HSE06 on r2SCAN geometries predicts that Mn on Ga's site at the perfect screw dislocation in cubic gallium arsenide (#216) (Burgers vector 1/2⟨110⟩, line along ⟨110⟩, core structure: glide set, reconstructed with a double period, one defect per 16.0 Å of line) (remark: not checked against measurements) has a lowest-formation-energy charge state in the dislocation core, EF at midgap of -1 e, a most stable charge state in the bulk with the Fermi level at mid-gap of -1 e, a core-site defect level (0/-1) above bulk Ev of 0.32 eV and a 0/-1 charge-state transition energy in the bulk crystal, away from the dislocation, referenced to the bulk valence band edge of 0.09 eV.
r2SCAN meta-GGA predicts that Al interstitial in a-Hf2Si2O5N2 (Fermi level at mid-gap) (remark: not checked against measurements; a learned potential made the glass) has a minimum-energy charge state q of 3 e.
HSE06 on r2SCAN geometries predicts that interstitial He at the Si core of the Lomer edge dislocation in cubic silicon carbide (#216) (Burgers vector 1/2⟨110⟩, line along ⟨110⟩, glide plane (001), core structure: 5/7 ring, one defect per 12.3 Å of line) (remark: not checked against measurements; the crystal between the cell's cores is strongly sheared) has a lowest-formation-energy charge state in the dislocation core, EF at midgap of 0.00 e and a most stable charge state in the bulk with the Fermi level at mid-gap of 0.00 e.
r2SCAN meta-GGA gives an additional Co atom in BPSG containing three B and two P atoms for every 14 Si atoms (Fermi level at mid-gap) (remark: not checked against measurements; the glass is a bond-switching model) a minimum-energy charge state q of 1 e.